non-crystalline InGaZnO4, In atom (with a share of the trapped electrons; neighbours O at 2.10, 2.24 and 2.30 Å; nearest metal In at 2.99 Å; 3.11 Å from the defect) at interstitial H (charge -1; as a hydroxyl; nearest metals Zn at 2.4 Å, Ga at 2.4 Å, Zn at 2.7 Å, In at 3.1 Å and In at 3.3 Å) by HSE06 ΔSCF on r2SCAN geometries (remark: not checked against measurements; a learned potential made the glass; metals trap two of the electrons, and in HSE06 such forms are almost never as stable as charge +1; includes a lasting rearrangement of the glass; without the cell's charged background, about 0.2 eV higher per unit of positive charge) => In 3d XPS binding energy shift vs. the mean over In atoms in the defect-free film 0.36 eV